Calculated properties

Compound & Symmetry & Case & Method & Remark & E_f [eV] \\
\hline
O₂SrZn & P3₁21 & neutral oxygen vacancy, 36-atom cell, chemical potentials of the pure elements & hybrid DFT (HSE06) & doubtful: it includes the strain energy of another functional's geometry & 4.46 \\
Cl₆Cs₂Pb & P3̄ & neutral oxygen at an interstitial site, 27-atom cell, chemical potentials of the pure elements & DFT (r2SCAN) & - & 0.67 \\
Hf₅Ru₆Zr & Cmmm & neutral zirconium-on-hafnium antisite defect (site 3 of 3), 36-atom cell, chemical potentials of the pure elements & MACE-MPA-0 (machine-learned potential) & - & 0.34 \\
ordered Ba₀.₅Sr₀.₅Al₂O₄ & Imm2 & neutral oxygen vacancy (site 3 of 3), 28-atom cell, chemical potentials of the pure elements & DFT (r2SCAN) & - & 6.67 \\